Calculated properties

compound & space group & theory & result \\
\hline
K$_{2}$ZnBr$_{4}$ & P2$_{1}$, No. 4 & r2SCAN+rVV10 & stiffness matrix element C$_{11}$ 23.3 GPa; stiffness matrix element C$_{12}$ 8.1 GPa; stiffness matrix element C$_{13}$ 11.5 GPa; stiffness matrix element C$_{22}$ 23.7 GPa; stiffness matrix element C$_{23}$ 8.7 GPa; stiffness matrix element C$_{33}$ 25.6 GPa \\
Ca$_{2}$PCl & C2/c, No. 15 & r2SCAN+rVV10 & formation enthalpy -1.98 eV per atom \\